Calculated properties

amorphous InGaZnO4 (cooled at 270 K/ps), O atom (neighbours In at 2.03 Å (which has 5 O), In at 2.07 Å (5 O), In at 2.10 Å (6 O); 2.58 Å from the defect) at an O vacancy holding one H (charge +1; as H on metal; the missing O was bonded to 1 In and 3 Zn; nearest metals Zn at 1.9 Å, Zn at 2.3 Å, In at 2.6 Å, Zn at 2.9 Å and Ga at 3.2 Å) by HSE06 ΔSCF on r2SCAN geometries (remark: not checked against measurements; a learned potential made the glass; includes a lasting rearrangement of the glass; without the cell's charged background, about 0.2 eV higher per unit of positive charge) -> core-level O 1s binding-energy shift (relative to its element's mean in the defect-free film) -0.68 eV
Si0.75Ge0.25(001)/SiO2 heterostructure with the Si0.75Ge0.25 epitaxially strained to Si, O atom (bonded to 2 Si at 1.65 to 1.66 Å with an angle of 148°; 3.7 Å from the defect's centre; 0.2 Å into the Si0.75Ge0.25 from the interface) at interstitial H (charge -1; 3.4 Å into the Si0.75Ge0.25 from the interface) in a stack by r2SCAN ΔSCF on HSE06 geometries (remark: atoms' shifts narrowly missed their lab check; one small model of the interface; the alloy is an ordered stand-in; includes this model's interface dipole) -> core-level O 1s binding-energy shift (relative to the mean line inside the amorphous SiO2 without the defect) -1.54 eV
4H-SiC (space group P63mc), B on C's site next to interstitial O, 4H polytype, charge -1, on the C site with 4 Si at 1.89 Å, atom: O with 1 B at 1.43 Å and 2 Si at 1.58 to 2.09 Å, part of the defect by PBEsol ΔSCF on r2SCAN geometries (remark: such values missed their lab check; less sure, as charge may have moved towards the hole) -> core-level O 1s binding-energy shift (relative to O on C's site at charge +2) -3.14 eV
α-cristobalite SiO2(101) slab with single (Q3) silanols at a coverage of 4.9 nm⁻², O atom (in C6H17N2OZr; bonded to H and Zr; accepting an H bond from O) of the adsorbed product of the step O-Zr(NEtMe)3* + H2O → O-Zr(NEtMe)2(OH)* + HNEtMe (earlier: Zr(NEtMe)4 binds at O-H and loses NEtMe as HNEtMe), coverage 0.61 per nm² by r2SCAN ΔSCF on r2SCAN+rVV10 geometries (remark: not checked against measurements; the product may have lower forms) -> core-level O 1s binding-energy shift (relative to O bonded to 2 H in gaseous H2O) -2.92 eV, initial-state part of the O 1s shift (relative to O bonded to 2 H in gaseous H2O) -0.15 eV, final-state (screening) part of the O 1s shift (relative to O bonded to 2 H in gaseous H2O) -2.77 eV
amorphous indium gallium zinc oxide with an atomic ratio of In:Ga:Zn = 1:3:6, O atom (of a hydroxyl; neighbours Ga at 1.89 Å (which has 4 O), Zn at 2.00 Å (4 O); H at 0.969 Å; 0.97 Å from the defect) at interstitial H (charge +1; as a hydroxyl; nearest metals Ga at 2.4 Å, Zn at 2.4 Å, Ga at 2.6 Å, In at 2.9 Å and Ga at 3.1 Å) by r2SCAN ΔSCF (remark: a learned potential made the glass; without the cell's charged background, about 0.2 eV higher per unit of positive charge) -> core-level O 1s binding-energy shift (relative to its element's mean in the defect-free film) 1.63 eV
amorphous indium gallium zinc oxide with an atomic ratio of In:Ga:Zn = 2:1:1, O atom (of a hydroxyl; neighbours Ga at 1.95 Å (which has 4 O), Zn at 2.08 Å (4 O), Zn at 2.10 Å (5 O); H at 0.992 Å; 0.99 Å from the defect) at interstitial H (charge -1; as a hydroxyl; nearest metals Ga at 2.3 Å, Ga at 2.4 Å, Zn at 2.6 Å, Zn at 2.6 Å and Zn at 2.6 Å) by LAK ΔSCF on r2SCAN geometries (remark: a learned potential made the glass; it may ionize in a larger cell; metals trap two of the electrons, and in HSE06 such forms are almost never as stable as charge +1; without the cell's charged background, about 0.2 eV higher per unit of positive charge) -> core-level O 1s binding-energy shift (relative to its element's mean in the defect-free film) 1.62 eV
amorphous indium gallium zinc oxide with an atomic ratio of In:Ga:Zn = 2:1:2, O atom (neighbours Zn at 2.01 Å (which has 4 O), Zn at 2.03 Å (4 O), In at 2.14 Å (5 O), In at 2.31 Å (4 O); 2.43 Å from the defect) at an O vacancy (charge 0; the missing O was bonded to 3 In and 1 Ga; nearest metals Ga at 1.6 Å, In at 1.9 Å, In at 2.4 Å, In at 2.4 Å and Ga at 3.5 Å) by r2SCAN ΔSCF (remark: not checked against measurements; a learned potential made the glass) -> core-level O 1s binding-energy shift (relative to its element's mean in the defect-free film) -0.04 eV
SiO2-covered Ge(001), O atom (bonded to 2 Si at 1.62 Å with an angle of 127°; 5.0 Å into the amorphous SiO2 from the interface) in a stack by r2SCAN ΔSCF on HSE06 geometries (remark: atoms' shifts narrowly missed their lab check; one small model of the interface) -> core-level O 1s binding-energy shift (relative to the mean line inside the amorphous SiO2) -0.04 eV
beta-Ga2O3 (space group C2/m), Ge on Ga's site, charge +1, on the Ga site with 4 O at 1.84 to 1.87 Å, atom: O with 1 Ge at 1.78 Å and 3 Ga at 2.06 to 2.18 Å, 1.8 Å from the defect by HSE06 ΔSCF on r2SCAN geometries (remark: such values missed their lab check) -> core-level O 1s binding-energy shift (relative to the same site in the perfect crystal) 0.86 eV, core-level O 1s binding-energy shift (relative to the mean over O's sites in the perfect crystal) 0.96 eV
hydroxylated monoclinic HfO2(-111) surface (2.3 terminal OH/nm², 2.3 bridging OH/nm²), O atom (bonded to C, and to Hf of the surface) of intact adsorbed acetone, coverage 0.76 per nm² by PBEsol ΔSCF on r2SCAN+rVV10 geometries (remark: not checked against measurements; a bond of the surface opens) -> core-level O 1s binding-energy shift (relative to O bonded to C in gaseous acetone) -1.78 eV
amorphous HfO2/amorphous InGaZn4O7 heterostructure, O atom (bonded to 3 Zn at 1.91 to 2.07 Å and 1 Ga at 1.94 Å; 2.8 Å into the amorphous InGaZn4O7 from the interface) in a stack by HSE06 ΔSCF (remark: atoms' shifts narrowly missed their lab check; one small model of the interface) -> core-level O 1s binding-energy shift (relative to the mean line inside the amorphous InGaZn4O7) -0.21 eV
HfO2/SiO2 bilayer on (001) silicon, O atom (bonded to 2 Si at 1.64 to 1.68 Å with an angle of 126°; 2.7 Å from the defect's centre; 1.8 Å into the amorphous SiO2 from the SiO2/HfO2 interface nearest the channel's lower face) at an O vacancy (charge 0; 1.3 Å into the amorphous SiO2 from the Si/SiO2 interface at the channel's lower face) in a stack by HSE06 ΔSCF (remark: atoms' shifts narrowly missed their lab check; one small model of the interface) -> core-level O 1s binding-energy shift (relative to the same atom without the defect) -0.43 eV
Si(111):H with a single H on every topmost Si atom, O atom (in C2H5O2; bonded to H and C) of reacted acetic acid (turned into C2H5O2 (with H from the slab, on Si)), coverage 0.87 per nm² by HSE06 ΔSCF on r2SCAN+rVV10 geometries (remark: not checked against measurements; other products may be lower) -> core-level O 1s binding-energy shift (relative to O bonded to H and C in gaseous AcOH) -2.45 eV
a-In2O3, O atom (neighbours In at 2.11 Å (which has 5 O), In at 2.12 Å (6 O), In at 2.13 Å (6 O), In at 2.34 Å (6 O)), defect-free, quenched sample 3 by r2SCAN ΔSCF (remark: not checked against measurements; a learned potential made the glass) -> core-level O 1s binding-energy shift (relative to its element's mean in the defect-free film) 0.42 eV
amorphous Al2O3 between Ru(0001) electrodes, O atom (bonded to 3 Al at 1.76 to 1.89 Å; 3.7 Å into the amorphous Al2O3 from the electrode's outer plane) in a stack by LAK ΔSCF on r2SCAN geometries (remark: atoms' shifts narrowly missed their lab check; one small model of the interface; the stack has a lower, rebuilt form; the shift's zero is unsure by a few tenths of an eV) -> core-level O 1s binding-energy shift (relative to the mean line 3 to 5.5 Å from the metal in the amorphous Al2O3) 0.39 eV
amorphous HfO2/amorphous In3GaZn2O8 heterostructure, O atom (bonded to 1 H at 0.98 Å, 1 Ga at 1.93 Å and 1 In at 2.24 Å; bonded to the added H; 6.1 Å into the amorphous In3GaZn2O8 from the interface) at Sn on In's site with added H (charge +2; 4.4 Å into the amorphous In3GaZn2O8 from the interface) in a stack by HSE06 ΔSCF (remark: atoms' shifts narrowly missed their lab check; one small model of the interface) -> core-level O 1s binding-energy shift (relative to the same atom without the defect) 2.67 eV
amorphous La2O3/amorphous SiO2 heterostructure, O atom (bonded to 2 Si at 1.63 to 1.71 Å and 2 La at 2.85 to 3.13 Å; 1.2 Å into the amorphous SiO2 from the interface) in a stack by PBEsol ΔSCF on HSE06 geometries (remark: atoms' shifts narrowly missed their lab check; one small model of the interface; includes this model's interface dipole) -> core-level O 1s binding-energy shift (relative to the mean line inside the amorphous La2O3) 3.27 eV, initial-state part of the O 1s shift (relative to the mean line inside the amorphous La2O3) 1.71 eV, final-state (screening) part of the O 1s shift (relative to the mean line inside the amorphous La2O3) 1.56 eV
pristine RuAl (110) facet, O atom (bonded to H and C, and to Ru of the surface) of intact adsorbed iPrOH, coverage 1.00 per nm² by PBEsol ΔSCF on r2SCAN+rVV10 geometries (remark: not checked against measurements) -> core-level O 1s binding-energy shift (relative to O bonded to H and C in gaseous iPrOH, after adding the adsorbate-free surface's work function) -0.63 eV
amorphous In-Ga-Zn oxide (In:Ga:Zn = 1:1:2), O atom (neighbours Ga at 1.84 Å (which has 5 O), Zn at 1.96 Å (4 O), In at 2.09 Å (6 O)), defect-free, quenched sample 1 by r2SCAN ΔSCF (remark: not checked against measurements; a learned potential made the glass) -> core-level O 1s binding-energy shift (relative to its element's mean in the defect-free film) -0.27 eV
O-covered Ir(111) (0.25 ML, fcc sites, 2×2), O atom (bonded to S, and to Ir of the surface; one of 2 alike) of intact adsorbed SO2, coverage 0.98 per nm² by RPBE ΔSCF on r2SCAN+rVV10 geometries (remark: not checked against measurements; a bond of the surface opens) -> core-level O 1s binding-energy shift (relative to O bonded to S in gaseous SO2, after adding the adsorbate-free surface's work function) -3.80 eV
monoclinic ZrO2(001) slab supported on non-crystalline SiO2, mean line of the regular O atoms inside the amorphous SiO2 in a stack by PBEsol ΔSCF on HSE06 geometries (remark: one small model of the interface; includes this model's interface dipole) -> core-level O 1s binding-energy shift (relative to the mean line inside the monoclinic ZrO2) 1.99 eV
β-Si3N4 (space group P63/m), Al on Si's site next to O on N's site, charge 0, on the N site with 3 Si at 1.73 Å, atom: O with 2 Si at 1.74 Å and 1 Al at 1.89 Å, part of the defect by r2SCAN ΔSCF (remark: such values missed their lab check) -> core-level O 1s binding-energy shift (relative to O on N's site at charge +1) -0.95 eV, initial-state part of the O 1s shift (relative to O on N's site at charge +1) -1.15 eV, final-state (screening) part of the O 1s shift (relative to O on N's site at charge +1) 0.20 eV
In-Zn-O in the amorphous phase (In:Zn at. ratio 1:2), O atom (of a hydroxyl; neighbours Zn at 2.04 Å (which has 4 O), In at 2.17 Å (4 O), In at 2.35 Å (6 O); H at 1.004 Å; 1.0 Å from the defect) at an O vacancy holding two H (charge +2; as one H on metal and a hydroxyl; the missing O was bonded to 2 In and 2 Zn; nearest metals Zn at 2.0 Å, In at 2.1 Å, In at 2.6 Å, Zn at 3.0 Å and Zn at 3.0 Å) by r2SCAN ΔSCF (remark: a learned potential made the glass; without the cell's charged background, about 0.2 eV higher per unit of positive charge) -> core-level O 1s binding-energy shift (relative to its element's mean in the defect-free film) 1.61 eV
hexagonal germanium(IV) oxide, germanium-site vacancy, charge -2, atom: O with 2 Ge at 1.75 to 1.91 Å, part of the defect by PBEsol ΔSCF on r2SCAN geometries (remark: such values missed their lab check) -> core-level O 1s binding-energy shift (relative to the perfect crystal) -2.49 eV
alpha-Al2O3 (space group R-3c), Te on O's site, charge 0, atom: O with 4 Al at 1.80 to 2.25 Å, 2.8 Å from the defect by HSE06 ΔSCF on r2SCAN geometries (remark: such values missed their lab check) -> core-level O 1s binding-energy shift (relative to the perfect crystal) -0.76 eV
HfZrO4 (hafnium zirconate) (space group Pc), hydrogen interstitial, polar orthorhombic phase, Hf and Zr in alternate (001) planes, charge -1, atom: O with 2 Hf at 2.07 to 2.26 Å, 2 Zr at 2.13 to 2.49 Å and 2 O at 2.52 Å, 2.1 Å from the defect by HSE06 ΔSCF on r2SCAN geometries (remark: such values missed their lab check) -> core-level O 1s binding-energy shift (relative to the same site in the perfect crystal) -0.17 eV, core-level O 1s binding-energy shift (relative to the mean over O's sites in the perfect crystal) -0.41 eV
TiN(001)/monoclinic HfO2(010)/TiN(001) capacitor with excess oxygen (7.5 atoms/nm²), O atom (bonded to 4 Hf at 2.13 to 2.37 Å; 2.0 Å from the defect's centre; 4.5 Å into the monoclinic HfO2(010) from the electrode's outer plane) at an O vacancy (4.4 Å into the monoclinic HfO2(010) from the electrode's outer plane) in a stack by LAK ΔSCF on r2SCAN geometries (remark: atoms' shifts narrowly missed their lab check; one small model of the interface) -> core-level O 1s binding-energy shift (relative to the same atom without the defect) 0.77 eV
Si4O5N2 on Si(001), O atom (bonded to 2 Si at 1.62 to 1.67 Å with an angle of 129°; 1.9 Å from the defect's centre; 5.2 Å into the amorphous Si4O5N2 from the interface) at a Si dangling bond (backed by two N and one O) with added F (charge 0; 4.1 Å into the amorphous Si4O5N2 from the interface) in a stack by r2SCAN ΔSCF on HSE06 geometries (remark: atoms' shifts narrowly missed their lab check; one small model of the interface) -> core-level O 1s binding-energy shift (relative to the mean line inside the amorphous Si4O5N2 without the defect) 0.53 eV
amorphous HfO2/monolayer MoS2 stack, O atom (bonded to 1 O at 1.44 Å and 3 Hf at 2.29 to 2.32 Å; 1.4 Å from the defect's centre; 3.2 Å into the amorphous HfO2 from the interface) at an O dangling bond (backed by one Hf) (charge +1; 2.4 Å into the amorphous HfO2 from the interface) in a stack by HSE06 ΔSCF on HSE06+D3(BJ) geometries (remark: atoms' shifts narrowly missed their lab check; one small model of the interface; atoms move off their sites) -> core-level O 1s binding-energy shift (relative to the mean line inside the amorphous HfO2 without the defect) 2.80 eV
hydroxyl-terminated wurtzite ZnO(0001) with bridging OH at a surface density of 5.6 nm⁻², O atom (bonded to Mo, and to Zn of the surface) of intact adsorbed MoO2Cl2, coverage 0.92 per nm² by HSE06 ΔSCF on r2SCAN+rVV10 geometries (remark: not checked against measurements; the slab has an unscreened polarization field; partly dissociated, with a bond stretched by over 18%; a bond of the surface opens) -> core-level O 1s binding-energy shift (relative to O bonded to Mo in gaseous MoO2Cl2) -4.56 eV
amorphous indium gallium zinc oxide with an atomic ratio of In:Ga:Zn = 10:1:1, O atom (neighbours In at 2.07 Å (which has 5 O), In at 2.12 Å (5 O), In at 2.16 Å (5 O); 2.6 Å from the defect) at an O vacancy (charge +2; the missing O was bonded to 3 In and 1 Zn; nearest metals Zn at 2.3 Å, In at 2.3 Å, In at 2.4 Å, In at 2.7 Å and Zn at 3.1 Å) by LAK ΔSCF on r2SCAN geometries (remark: not checked against measurements; a learned potential made the glass; without the cell's charged background, about 0.2 eV higher per unit of positive charge) -> core-level O 1s binding-energy shift (relative to its element's mean in the defect-free film) 0.38 eV
In-Ga-O in the amorphous phase (In:Ga at. ratio 1:2), O atom (neighbours Ga at 1.87 Å (which has 3 O), Ga at 1.95 Å (5 O), In at 2.12 Å (5 O); 2.69 Å from the defect) at interstitial H (charge -1; as H on metal; nearest metals Ga at 1.5 Å, In at 3.0 Å, In at 3.0 Å, Ga at 3.1 Å and Ga at 3.2 Å) by r2SCAN ΔSCF (remark: not checked against measurements; a learned potential made the glass; usually not the lowest form at this charge; without the cell's charged background, about 0.2 eV higher per unit of positive charge) -> core-level O 1s binding-energy shift (relative to its element's mean in the defect-free film) -0.01 eV